Simulation summary

Crystal & Symmetry & Case & Method & Result \\
\hline
(001) chalcopyrite CdGeAs₂ surface & - & terminated by a half layer of As, with CdGe beneath, from the bulk band edges & HSE06 & IP 5.21 eV \\
(100) Ba₂ReO₅ surface & #62 & terminated by BaO₂ (out of BaReO₂), with O, Re (out of BaReO₂) and BaO beneath & r2SCAN & E_surf 0.63 J/m2 \\
ferroelectric LiNbO₃ & #161 & substitutional Sb impurity at the Nb site & DD-RSH-CAM & spectral width of the emission at T = 300 K (e⁻ capture, initial q = +1) 0.81 eV \\
(101̄0) ScRhAs surface & #189 & Sc-terminated, with As beneath & r2SCAN & WF 3.51 eV \\
Mg₄TiN₄ & #2 & Ti vacancy & r2SCAN with HSE06 band edges & unpaired electron count at charge +4 0.00; unpaired electron count at charge +2 0.00; unpaired electron count at charge +1 1 \\
CoCr₃Te₈ & #12 & - & r2SCAN+rVV10 & monolayer WF 5.41 eV; net moment μ_net of the free-standing layer 7.58 μB per formula unit; layer height h from lowest to highest nucleus 3.39 Å; layer strain upon isolation from the bulk -5.3 %; interlayer d-spacing of the bulk 5.92 Å; shortest interlayer contact 3.64 Å \\
Sc₂TeO₆ & #136 & substitutional N impurity at the O site, 8j site at (0.31, 0.31, 0.35) & r2SCAN with HSE06 band edges & spectral width of the emission at T = 300 K (e⁻ capture, initial q = 0) 0.65 eV \\
hexagonal BN & - & substitutional Mg impurity at the B site & HSE06 & (0/1+) charge transition level above the VBM 0.98 eV; (0/1+) charge transition level below the CBM 4.57 eV; (1−/0) charge transition level above the VBM 1.85 eV; (1−/0) charge transition level below the CBM 3.70 eV \\